DFT results

triclinic CoF6LiRb2 in P-1, no. 2; r2SCAN+U; theoretical density: 4.14 g cm⁻³; energy relative to competing phases: -16 meV per atom
KTiF3 in R-3c; r2SCAN+U (remark: the magnetic order is undecided); largest atomic magnetic moment: 1.40 Bohr magnetons; μ_0M_s: 0.00 T
hexagonal AuSbY in P6_3/mmc, no. 194; r²SCAN; theoretical density: 9.17 g cm⁻³; energy relative to competing phases: 12 meV per atom; cohesive energy of the solid: 4.35 eV atom⁻¹; electronic DOS g(E_F): 0.04 per eV per atom
Na2TeI6 in P-31m; r2SCAN+rVV10; energy relative to competing phases: 8 meV per atom